DFT results

r²SCAN run on Nb3AsS3 [P63/m, #176] finished: theoretical band gap = 0.00 eV
HSE run on Rb3O2F2 [Immm, #71] finished: theoretical band gap = 2.76 eV